DFT results

Task: estimate the r²SCAN with HSE06 band edges result for O on N's site in Sr(SCN)2 in C2/c.
Answer: transition level above valence band (+1/0) 2.43 eV, transition level below conduction band (+1/0) 2.57 eV, transition level above valence band (0/-1) 3.34 eV and transition level below conduction band (0/-1) 1.66 eV

Q: What does DD-RSH-CAM give for a Li_Zn center in Mg1 Se2 Zn1 in Pmn21, orthorhombic (remark: further charges may be stable)?
A: The transition level above valence band (0/-1) is 0.54 eV and the transition level below conduction band (0/-1) is 3.27 eV.

Task: estimate the r²SCAN with HSE06 band edges result for a Cl_Se center in palladium(II) selenide in P42/mbc, tetragonal (8g site at (0.4, 0.9, 0.25)) (remark: further charges may be stable).
Answer: transition level above valence band (+1/0) 0.91 eV and transition level below conduction band (+1/0) 0.01 eV

Q: What does PBE0 give for the Al_Hf-Ta_Hf associate in hafnium oxide in Pca21, orthorhombic (remark: some electrons of Al_Hf–Ta_Hf(-6) may be the host's own; Al_Hf–Ta_Hf(-6) may not be converged; some electrons of Al_Hf–Ta_Hf(-8) may be the host's own; Al_Hf–Ta_Hf(-8) may not be converged)?
A: The transition level above valence band (-6/-8) is 6.34 eV.

Task: estimate the HSE06 result for an Al_Li center in Al1 K2 Li1 P2 in Ibam, orthorhombic.
Answer: transition level above valence band (+2/+1) 1.84 eV, transition level below conduction band (+2/+1) 0.81 eV, transition level above valence band (+1/0) 2.14 eV and transition level below conduction band (+1/0) 0.51 eV

Task: estimate the r²SCAN with HSE06 band edges result for an Ag_Hg center in Ag1 B1 Hg2 S4 in Pmn21, orthorhombic.
Answer: transition level above valence band (+1/-1) 0.37 eV and transition level below conduction band (+1/-1) 1.27 eV

Task: estimate the r2SCAN result for the Hf_Ge-Vac_Ge associate in α-quartz germanium dioxide.
Answer: transition level above valence band (0/-1) 2.04 eV

Task: estimate the r²SCAN with HSE06 band edges result for O on S's site in ZrP2S6 in P42/m (site 8k at 0.21 0.31 0.18).
Answer: transition level above valence band (+1/0) 0.13 eV and transition level below conduction band (+1/0) 2.37 eV

Q: What does HSE06 give for a Mg_i center in Ge2 Mg1 O5 in P-1, triclinic (remark: further charges may be stable)?
A: The transition level above valence band (+2/0) is 4.02 eV and the transition level below conduction band (+2/0) is 0.64 eV.

Task: estimate the r²SCAN with HSE06 band edges result for Ba vacancy in Ba3P6O6N8 in P-3 (site 1a at 0 0 0) (remark: further charges may be stable).
Answer: transition level above valence band (-1/-2) 0.96 eV and transition level below conduction band (-1/-2) 5.06 eV

Task: estimate the HSE06 result for a Nb_W center in Mo1 S4 W1 in Amm2, orthorhombic.
Answer: transition level above valence band (0/-1) 0.10 eV and transition level below conduction band (0/-1) 1.43 eV

Task: estimate the HSE06 result for a N_In center in Al1 In1 N2 in Pmc21, orthorhombic.
Answer: transition level above valence band (+2/+1) 0.84 eV, transition level below conduction band (+2/+1) 1.66 eV, transition level above valence band (+1/0) 1.09 eV, transition level below conduction band (+1/0) 1.41 eV, transition level above valence band (0/-1) 2.02 eV and transition level below conduction band (0/-1) 0.48 eV

Task: estimate the DD-RSH-CAM result for an Al_Ti center in O16 Sn7 Ti1 in Immm, orthorhombic (remark: further charges may be stable).
Answer: transition level above valence band (0/-1) 1.83 eV and transition level below conduction band (0/-1) 2.74 eV

Task: estimate the HSE06 result for Sb on Se's site in Sr2Ge2Se5 in P21/c (site 4e at 0.1 0.09 0.94) (remark: further charges may be stable).
Answer: transition level above valence band (+1/-1) 1.26 eV and transition level below conduction band (+1/-1) 0.89 eV

Task: estimate the r²SCAN with HSE06 band edges result for a Hg_i center in Be1 Hg1 Se2 in Pna21, orthorhombic.
Answer: transition level above valence band (0/-1) 1.84 eV and transition level below conduction band (0/-1) 0.08 eV

Task: estimate the HSE06 result for a La_Sr center in Dy1 Nb1 O6 Sr2 in P21/c, monoclinic (remark: further charges may be stable; 4f levels left out).
Answer: transition level above valence band (+1/0) 4.52 eV and transition level below conduction band (+1/0) 0.35 eV